Crystal & Space group & System & Functional & Density of states within about 0.4 eV of the Fermi level [states/eV per atom] \\
\hline
Y3Zn & P4/mmm & neutral Zn interstitial, 32-atom cell & PBEsol & 1.199 \\